Calculated properties

Ir2SnPb in #38 by r²SCAN → density ρ 14.53 g cm⁻³, mean nearest-neighbour (NN) spacing 2.728 Å, mean separation ⟨d⟩ between tin and its 6 closest neighbors 2.715 Å, mean separation ⟨d⟩ between lead and its 6 closest neighbors 2.769 Å
Co5Al6 in #71 by r²SCAN → density ρ 5.696 g cm⁻³, mean nearest-neighbour (NN) spacing 2.423 Å, lattice parameter a 3.999 Å, lattice constant b 5.559 Å, c-axis length 11.97 Å, mean separation ⟨d⟩ between aluminum and its 12 closest neighbors 2.603 Å